DFT results

Within HSE06, the Au_Si–Bi_Si pair in Si (charge -1, spin 1/2, about C1 symmetry, nucleus: Si with 4 Si at 2.36 to 2.37 Å, 5.93 Å from the atom with the most spin) (remark: the isotropic part lacks core polarization) is found to have an isotropic ²⁹Si hyperfine parameter A_iso of -18.7 MHz and an A_dip(²⁹Si) (A∥ = A_iso + 2A_dip) of -3.71 MHz.

Within DD-PBE0 on HSE06 geometries, an Os_Si center in 4H-SiC (4H polytype, charge -1, spin 1/2, on the hexagonal site of Si, about Cs symmetry, nucleus: Si with 4 C at 1.88 to 1.90 Å, 3.09 Å from the atom with the most spin, mean of 2 alike) (remark: the isotropic part lacks core polarization) is found to have an isotropic ²⁹Si hyperfine parameter A_iso of -12.9 MHz and an A_dip(²⁹Si) (A∥ = A_iso + 2A_dip) of -0.90 MHz.

Within r2SCAN on HSE06 geometries, the Si_Ga–Vac_Ga pair in GaAs (charge 0, spin 1, about C1 symmetry, nucleus: Si with 4 As at 2.36 to 2.40 Å, part of the defect, 6.11 Å from the atom with the most spin) (remark: the ground state is unsure; the isotropic part lacks core polarization) is found to have an isotropic ²⁹Si hyperfine parameter A_iso of -1.66 MHz and an A_dip(²⁹Si) (A∥ = A_iso + 2A_dip) of -0.57 MHz.

Within HSE06, a Co_Si center in zinc blende SiGe (an ordered alloy, charge -1, spin 1, about Cs symmetry, nucleus: Si with 4 Ge at 2.41 to 2.42 Å, 3.85 Å from the atom with the most spin, mean of 2 alike) (remark: the isotropic part lacks core polarization) is found to have an isotropic ²⁹Si hyperfine parameter A_iso of 2.19 MHz and an A_dip(²⁹Si) (A∥ = A_iso + 2A_dip) of 1.57 MHz.